First-principles data

DFT (r2SCAN) predicts that Pt6Zn2PbSb3 (space group Pm) has a ΔE_f of -0.4 eV atom⁻¹.
optB88-vdW gives the (1 0 0) facet of CaIr2ScTa (space group I-4m2) (4.3 Å film) (remark: doubtful: it includes the strain energy of another functional's geometry) a surface energy σ of 1.6 J m-2.
TASK gives a (100) film of CaCuP2 (about 10 Å thick (on the ordered crystal's own axes), with La for the outermost Ca) an electron work function of 3.9 eV.
EAM (force field) predicts that Ag5Cu4 (space group Fmm2) has a volume per atom of 15 Å^3/atom.
optPBE-vdW predicts that the (11-20) facet of KSbZn (space group P-6m2) (9.0 Å film) has an ionisation energy of 3.8 eV.
HISS predicts that N4PbSi3Ti8 (space group R-3m) has a volume per atom of 13 Å^3/atom.
DFT-PBEsol gives BaCaTe4 (space group P4/nbm) a modulus of rigidity (Hill average) of 20.22 GPa, a VRH Young's modulus of 51.36 GPa, a C11 of 59.34 GPa, a C12 of 39.04 GPa, a C13 of 21.32 GPa and a C33 of 56.49 GPa.
DFT-PBEsol predicts that the (0 0 1) facet of Al2KNbO6 (space group C2/c) (8.5 Å film) has a ⟨d_NN⟩ of 1.866 Å, an extent of the slab's atomic coordinates along the surface normal of 7.318 Å and a closest atom–atom distance of 1.731 Å.